r2SCAN run on Sr4NaSb3O12 (space group P21/c, No. 14) finished: average phonon frequency of the Na atoms = 268 cm^-1, average phonon frequency of the Sr atoms = 131 cm^-1, average phonon frequency of the Sb atoms = 234 cm^-1, average phonon frequency of the O atoms = 406 cm^-1
r²SCAN+rVV10 run on PtSe2 (space group R-3m, No. 166) finished: average phonon frequency of the Pt atoms = 147 cm^-1, average phonon frequency of the Se atoms = 176 cm^-1
r2SCAN run on AlB2-type TiB2 finished: average phonon frequency of the Ti atoms = 320 cm^-1, average phonon frequency of the B atoms = 674 cm^-1
r2SCAN run on Cu3Au-type Pt3Cr finished: average phonon frequency of the Cr atoms = 200 cm^-1, average phonon frequency of the Pt atoms = 120 cm^-1
r²SCAN+rVV10 run on K4BeP2 (space group R-3m) finished: average phonon frequency of the K atoms = 104 cm^-1, average phonon frequency of the Be atoms = 478 cm^-1, average phonon frequency of the P atoms = 192 cm^-1
r2SCAN run on Ba2CaB2O6 (space group R-3m, No. 166) finished: average phonon frequency of the Ba atoms = 98 cm^-1, average phonon frequency of the Ca atoms = 255 cm^-1, average phonon frequency of the B atoms = 885 cm^-1, average phonon frequency of the O atoms = 441 cm^-1
r2SCAN run on AlGaMn2 (space group Pmmm, No. 47) finished: average phonon frequency of the Mn atoms = 190 cm^-1, average phonon frequency of the Ga atoms = 162 cm^-1, average phonon frequency of the Al atoms = 280 cm^-1
r²SCAN+U run on V2HfF8 (space group C2/m, No. 12) finished: average phonon frequency of the Hf atoms = 162 cm^-1, average phonon frequency of the V atoms = 251 cm^-1, average phonon frequency of the F atoms = 302 cm^-1
r2SCAN run on RhGaO3 (space group R-3, No. 148) finished: average phonon frequency of the Ga atoms = 225 cm^-1, average phonon frequency of the Rh atoms = 262 cm^-1, average phonon frequency of the O atoms = 494 cm^-1
r²SCAN+rVV10 run on Si(NH3)2F4·2NH3 (space group Cmce, No. 64) finished: average phonon frequency of the Si atoms = 537 cm^-1, average phonon frequency of the N atoms = 572 cm^-1, average phonon frequency of the H atoms = 1720 cm^-1, average phonon frequency of the F atoms = 331 cm^-1
r2SCAN run on Gd2CBr (space group P63/mmc) finished: average phonon frequency of the Gd atoms = 115 cm^-1, average phonon frequency of the C atoms = 375 cm^-1, average phonon frequency of the Br atoms = 111 cm^-1
r2SCAN run on InCuHo (space group P-62m, No. 189) finished: average phonon frequency of the Ho atoms = 95 cm^-1, average phonon frequency of the Cu atoms = 135 cm^-1, average phonon frequency of the In atoms = 116 cm^-1
r²SCAN+rVV10 run on CuPt-ordered InGaAs2 (space group R3m) finished: mean phonon frequency = 162 cm^-1, first-moment Debye temperature = 311 K, largest phonon DOS gap = 0 cm^-1, vibrational zero-point energy = 30.2 meV/atom, specific heat c_v at 298 K = 0.281 kJ/(kg K)
r²SCAN+U run on ilmenite-type MnMgO3 finished: average phonon frequency of the Mg atoms = 328 cm^-1, average phonon frequency of the Mn atoms = 351 cm^-1, average phonon frequency of the O atoms = 486 cm^-1
r²SCAN+U run on goethite (FeO2H) (space group Pnma, No. 62) finished: average phonon frequency of the Fe atoms = 251 cm^-1, average phonon frequency of the O atoms = 444 cm^-1, average phonon frequency of the H atoms = 1659 cm^-1
r2SCAN run on Al6Sr2O11 (space group Pnnm, No. 58) finished: average phonon frequency of the Sr atoms = 122 cm^-1, average phonon frequency of the Al atoms = 472 cm^-1, average phonon frequency of the O atoms = 490 cm^-1
r2SCAN run on Ba2N2F (space group C2/c, No. 15) finished: average phonon frequency of the Ba atoms = 98 cm^-1, average phonon frequency of the N atoms = 488 cm^-1, average phonon frequency of the F atoms = 157 cm^-1
r²SCAN+U run on MnNaKO2 (space group Cccm, No. 66) finished: average phonon frequency of the K atoms = 118 cm^-1, average phonon frequency of the Na atoms = 225 cm^-1, average phonon frequency of the Mn atoms = 205 cm^-1, average phonon frequency of the O atoms = 333 cm^-1
r2SCAN run on Sr2AgP2O8 (space group C2/m, No. 12) finished: average phonon frequency of the Ag atoms = 152 cm^-1, average phonon frequency of the Sr atoms = 128 cm^-1, average phonon frequency of the P atoms = 629 cm^-1, average phonon frequency of the O atoms = 485 cm^-1
r²SCAN+rVV10 run on Ba2VSe4 (space group P21/m) finished: average phonon frequency of the Ba atoms = 77 cm^-1, average phonon frequency of the V atoms = 272 cm^-1, average phonon frequency of the Se atoms = 121 cm^-1
r2SCAN run on BaH2 (space group Pnma) finished: average phonon frequency of the Ba atoms = 86 cm^-1, average phonon frequency of the H atoms = 708 cm^-1
r2SCAN run on Ti6CN2 (space group P42/mnm) finished: average phonon frequency of the Ti atoms = 267 cm^-1, average phonon frequency of the C atoms = 583 cm^-1, average phonon frequency of the N atoms = 538 cm^-1
r2SCAN run on Ag2Zn2TeO6 (space group C2/m) finished: average phonon frequency of the Ag atoms = 103 cm^-1, average phonon frequency of the Zn atoms = 172 cm^-1, average phonon frequency of the Te atoms = 249 cm^-1, average phonon frequency of the O atoms = 449 cm^-1
r2SCAN run on 24R-SiC (space group R3m) finished: average phonon frequency of the Si atoms = 470 cm^-1, average phonon frequency of the C atoms = 735 cm^-1
r2SCAN run on Ba2As2O5 (space group P21/c, No. 14) finished: average phonon frequency of the Ba atoms = 98 cm^-1, average phonon frequency of the As atoms = 230 cm^-1, average phonon frequency of the O atoms = 362 cm^-1
r2SCAN run on NpK3O4 (space group P2/c, No. 13) finished: average phonon frequency of the K atoms = 137 cm^-1, average phonon frequency of the Np atoms = 142 cm^-1, average phonon frequency of the O atoms = 342 cm^-1
r2SCAN run on RhScF6 (space group R-3, No. 148) finished: average phonon frequency of the Sc atoms = 300 cm^-1, average phonon frequency of the Rh atoms = 261 cm^-1, average phonon frequency of the F atoms = 316 cm^-1
r²SCAN+rVV10 run on CoNb2S6 (space group P-1) finished: average phonon frequency of the Co atoms = 205 cm^-1, average phonon frequency of the Nb atoms = 199 cm^-1, average phonon frequency of the S atoms = 274 cm^-1
r2SCAN run on ZnBa (space group Pm-3m, No. 221) finished: average phonon frequency of the Ba atoms = 65 cm^-1, average phonon frequency of the Zn atoms = 73 cm^-1
r2SCAN run on SrTiO3 (space group P21/m) finished: average phonon frequency of the Sr atoms = 139 cm^-1, average phonon frequency of the Ti atoms = 361 cm^-1, average phonon frequency of the O atoms = 413 cm^-1
r²SCAN+rVV10 run on ScHBrCl (space group P63mc, No. 186) finished: average phonon frequency of the Sc atoms = 235 cm^-1, average phonon frequency of the H atoms = 1119 cm^-1, average phonon frequency of the Br atoms = 134 cm^-1, average phonon frequency of the Cl atoms = 193 cm^-1
r2SCAN run on Ga3Os (space group P42/mnm, No. 136) finished: average phonon frequency of the Os atoms = 162 cm^-1, average phonon frequency of the Ga atoms = 165 cm^-1